Within r2SCAN+rVV10, non-defect Si-O bond near the interface of a-InGaZnO$_4$ covered by a-SiO$_2$ (0.1 Å into the amorphous InGaZnO4 from interface 2, total charge 0, reaction: Si-O + H2 → Si-H + H-O) (remark: one path at one site in one model; an end point may not be fully relaxed; the path dips below its start; the path dips below its end; the products have a lower arrangement; not checked against measurements) is found to have an energy difference between final and initial states, E$_f$ − E$_i$ of 1.27 eV.

a regular As-As bond near the interface of Al2O3 on As-terminated In0.5Ga0.5As(001) (1.2 Å into the In0.5Ga0.5As from interface 1, the upper As-terminated (001) face of In0.5Ga0.5As against Al2O3, total charge 0, reaction: among the atoms of As-As + H2O, a step that breaks As-Al and O-H and forms As-H) was studied in RPBE (remark: one path at one site in one model; not checked against measurements), where its energy difference between final and initial states, E$_f$ − E$_i$ equals -0.52 eV.

Within r²SCAN, a C_3≡Si• defect near the interface of SiO$_2$ on the polar faces of 4H-SiC (0.8 Å into the 4H-SiC from interface 1, the Si face, (0001), of 4H-SiC against SiO2, total charge -1, reaction: Si-H + H in a bond of the channel → bare Si + H2) (remark: one path at one site in one model; the bonds that change differ from those named; an end point may not be fully relaxed; the path dips below its end; the reactants have a lower arrangement; the same calculation in HSE06 missed its lab check) is found to have an energy difference between final and initial states, E$_f$ − E$_i$ of -0.75 eV.

Within RPBE, a regular Si-O bond near the interface of SiO2 on Si(001) (0.7 Å into the amorphous SiO2 from interface 1, total charge 0, reaction: among the atoms of Si-O + H2O, a step that breaks O-H and forms Si-O and O-H) (remark: one path at one site in one model; the reactants have a lower arrangement; not checked against measurements) is found to have an energy difference between final and initial states, E$_f$ − E$_i$ of 0.54 eV.

Within r2SCAN+rVV10, an N dangling bond (backed by two Si) near the interface of Si$_3$N$_4$ on the polar faces of GaN (4.8 Å into the amorphous Si3N4 from interface 2, the N face, (000-1), of GaN against Si3N4, total charge 0, reaction: N-H + H′2 → N-H′ + HH′) (remark: one path at one site in one model; not checked against measurements) is found to have an energy difference between final and initial states, E$_f$ − E$_i$ of 0.00 eV.

regular O atom near the a-Al$_2$O$_3$/a-InGaZn$_4$O$_7$ interface (1.0 Å into the amorphous InGaZn4O7 from interface 1, total charge +1, reaction: among the atoms of O-H, a step that breaks Zn-O and O-H and forms In-O and O-H) was studied in HISS (remark: one path at one site in one model; not checked against measurements), where its energy difference between final and initial states, E$_f$ − E$_i$ equals 0.78 eV.

Within RPBE, a regular Ga-O bond near the interface of amorphous Al2O3 on amorphous In3GaZn2O8 (0.4 Å into the amorphous Al2O3 from interface 1, total charge 0, reaction: Ga-O + NH3 → Ga-NH2 + H-O) (remark: one path at one site in one model; the products have a lower arrangement; not checked against measurements) is found to have an energy difference between final and initial states, E$_f$ − E$_i$ of 1.54 eV.

a regular Si-O bond near the interface of amorphous HfO2 on amorphous SiO2 (1.3 Å into the amorphous SiO2 from interface 1, total charge 0, reaction: Si-O + HF → Si-F + H-O) was studied in RPBE (remark: one path at one site in one model; an end point may not be fully relaxed; the path dips below its start; not checked against measurements), where its energy difference between final and initial states, E$_f$ − E$_i$ equals 1.51 eV.

Within HISS, a regular Hf-O bond near the interface of HfO2/nitrided SiO2 on Si(001) (1.1 Å into the amorphous SiO2 from interface 2, the first interface of SiO2 with HfO2, total charge 0, reaction: Hf-O + H2O → Hf-OH + H-O) (remark: one path at one site in one model; the end is hardly a minimum; not checked against measurements) is found to have an energy difference between final and initial states, E$_f$ − E$_i$ of 2.18 eV.

a Si dangling bond (backed by one Ge, one O and one Si) near the interface of HfO2/SiO2 on Si0.75Ge0.25(001) strained to Si (0.6 Å into the Si0.75Ge0.25 from interface 1, the upper (001) face of Si0.75Ge0.25 against SiO2, total charge 0, reaction: Si-F + H2O → Si-OH + HF) was studied in HSE (remark: one path at one site in one model; the molecule starts bonded to another atom; not checked against measurements), where its energy difference between final and initial states, E$_f$ − E$_i$ equals 1.88 eV.